Computed values

- HfRhPt6 (P4/mmm, No. 123): r2SCAN volume 15.6 Å³/atom